Calculations on an atomically thin sheet of Hf₃SnSe₂S₆ (C2/m) (2-layer-thick film) with MACE-MPA-0+D3(BJ) (machine-learned potential) yield a cleaving energy of 0.4 J/m2.